{"compound": "Au₃Ca₂Ga₄Ni", "space_group": "P4̄m2", "system": "(100) biaxial strain, ε_∥ = +3.6%, ε_⊥ = 0", "method": "r²SCAN+rVV10", "average DOS within approximately ±0.2 eV of the Fermi level [states/eV per atom]": 0.465, "mean biaxial stress (tension positive) [GPa]": 6.369}
{"compound": "NdTe₃", "space_group": "Cmcm", "method": "BEEF-vdW", "average DOS within approximately ±0.2 eV of the Fermi level [states/eV per atom]": 0.811, "spin polarisation in the vicinity of the Fermi level [%]": 59.50, "largest on-site spin moment [μ_B]": 3.070}
{"compound": "Ba₂IrPtSe₆", "space_group": "Fm3̄m", "system": "at a pressure of 6 GPa", "method": "HSE06", "average DOS within approximately ±0.2 eV of the Fermi level [states/eV per atom]": 0.687}
{"compound": "ordered Cs₁.₅Rb₁.₅Bi", "space_group": "P3m1", "system": "biaxial ε_∥ = +1.6%, (0001) plane", "method": "LAK", "average DOS within approximately ±0.2 eV of the Fermi level [states/eV per atom]": 0.640}
{"compound": "Al₂CoCuRu", "space_group": "P4mm", "system": "shear strain of +5.4% between the [001] and [100] directions", "method": "HSE06", "average DOS within approximately ±0.2 eV of the Fermi level [states/eV per atom]": 0.482}
{"compound": "Sc4Sn3Ge", "space_group": "Pmm2", "method": "r²SCAN", "average DOS within approximately ±0.2 eV of the Fermi level [states/eV per atom]": 0.540}
{"compound": "Nb3B2", "space_group": "P4/mbm", "system": "+2.4% biaxial strain in the (001) plane", "method": "r²SCAN", "average DOS within approximately ±0.2 eV of the Fermi level [states/eV per atom]": 0.262, "E_strained − E_unstrained [meV per atom]": 23.59, "mean biaxial stress (tension positive) [GPa]": 12.19}
{"compound": "L12 Pt₃V", "experiment": "Pt3V (phase not stated): ordered moment 1 μB (for V, 1.7 K, atomically ordered)", "method": "r²SCAN+rVV10", "average DOS within approximately ±0.2 eV of the Fermi level [states/eV per atom]": 0.944, "avg. Fermi velocity v_F [10⁵ m/s]": 2.939, "spin polarisation in the vicinity of the Fermi level [%]": 63.69, "largest on-site spin moment [μ_B]": 1.673}
{"compound": "Co₃MnPt₂", "space_group": "C2/m", "method": "r²SCAN", "average DOS within approximately ±0.2 eV of the Fermi level [states/eV per atom]": 0.695, "spin polarisation in the vicinity of the Fermi level [%]": -54.50, "largest on-site spin moment [μ_B]": 3.807}
{"compound": "AuCoIr₂Y₂", "space_group": "C2/m", "method": "HISS", "average DOS within approximately ±0.2 eV of the Fermi level [states/eV per atom]": 0.411, "spin polarisation in the vicinity of the Fermi level [%]": -18.37, "largest on-site spin moment [μ_B]": 2.060}
{"compound": "ordered Sn₀.₅Si₀.₅As", "space_group": "I4̄2d", "method": "optB88-vdW", "average DOS within approximately ±0.2 eV of the Fermi level [states/eV per atom]": 0.103}
{"compound": "Ag₄CuZn₄", "space_group": "I4/mmm", "method": "PBEsol", "average DOS within approximately ±0.2 eV of the Fermi level [states/eV per atom]": 0.265, "G_H [GPa]": 22.89, "Young's modulus (Voigt–Reuss–Hill average) [GPa]": 64.48, "stiffness matrix element C11 [GPa]": 171.6, "stiffness matrix element C12 [GPa]": 68.89, "stiffness matrix element C13 [GPa]": 112.8}
{"compound": "CrSe₄Zr", "space_group": "P2/m", "method": "rev-vdW-DF2", "average DOS within approximately ±0.2 eV of the Fermi level [states/eV per atom]": 0.419, "spin polarisation in the vicinity of the Fermi level [%]": 60.95, "largest on-site spin moment [μ_B]": 2.518}
{"compound": "CoMgMn₂", "space_group": "F4̄3m", "method": "MVS", "remark": "not the ground state", "average DOS within approximately ±0.2 eV of the Fermi level [states/eV per atom]": 0.953, "avg. Fermi velocity v_F [10⁵ m/s]": 2.536, "spin polarisation in the vicinity of the Fermi level [%]": -66.68, "largest on-site spin moment [μ_B]": 3.581}
{"compound": "PtW₈", "space_group": "I4/mmm", "method": "SCAN+rVV10", "average DOS within approximately ±0.2 eV of the Fermi level [states/eV per atom]": 0.730}
{"compound": "AuS", "space_group": "Fm3̄m", "method": "LDA", "average DOS within approximately ±0.2 eV of the Fermi level [states/eV per atom]": 0.431, "avg. Fermi velocity v_F [10⁵ m/s]": 10.49}
{"compound": "Co₂Pb₃Y₃", "space_group": "C2/m", "system": "fixed Y₃Co₂Sn₃ cell", "method": "PBEsol", "average DOS within approximately ±0.2 eV of the Fermi level [states/eV per atom]": 0.682}
{"compound": "BiO₆Pb₂Ta", "space_group": "P4/mmm", "system": "at a pressure of 6 GPa", "method": "r²SCAN", "average DOS within approximately ±0.2 eV of the Fermi level [states/eV per atom]": 0.189}
{"compound": "CrRh4", "space_group": "I4/m", "system": "-3% biaxial strain in the (001) plane", "method": "rSCAN", "average DOS within approximately ±0.2 eV of the Fermi level [states/eV per atom]": 0.919, "spin polarisation in the vicinity of the Fermi level [%]": 29.75, "largest on-site spin moment [μ_B]": 2.755}
{"compound": "PdSi₂Ti", "space_group": "Pmmm", "method": "r²SCAN", "average DOS within approximately ±0.2 eV of the Fermi level [states/eV per atom]": 0.454, "avg. Fermi velocity v_F [10⁵ m/s]": 4.703}
{"compound": "GeO", "space_group": "Pmma", "method": "rev-vdW-DF2", "average DOS within approximately ±0.2 eV of the Fermi level [states/eV per atom]": 0.065}
{"compound": "Ba₂CoFeO₆", "space_group": "Fm3̄m", "method": "PBEsol+SOC", "average DOS within approximately ±0.2 eV of the Fermi level [states/eV per atom]": 0.465, "largest on-site spin moment [μ_B]": 2.618, "largest absolute orbital contribution to an atom's magnetic moment [μ_B]": 0.109}
{"compound": "Cr₈Ir", "space_group": "I4/mmm", "system": "uniaxially strained by +1.5% along [001]", "method": "AM05", "average DOS within approximately ±0.2 eV of the Fermi level [states/eV per atom]": 1.074}
{"compound": "Ge₂NiRuSr", "space_group": "I4̄m2", "system": "biaxial ε_∥ = -0.8%, (100) plane", "method": "r²SCAN-L", "average DOS within approximately ±0.2 eV of the Fermi level [states/eV per atom]": 0.362, "E_strained − E_unstrained [meV per atom]": 1.580, "mean biaxial stress (tension positive) [GPa]": -1.086}